Simulation summary

compound & case & method & remark & impurity segregation energy with respect to a substitutional lattice site in bulk TiSi$_2$ (negative if bound) [eV] \\
\hline
Cl replacing Ti at the (131) twin boundary in C54-phase TiSi$_2$ & Ti replaced by the solute 3.2 Å from the plane of the boundary, one solute every 0.73 nm², axes a, b, c in order of increasing length & r2SCAN meta-GGA & not checked against measurements; the solute relaxes over 1 Å off that site & -0.23 \\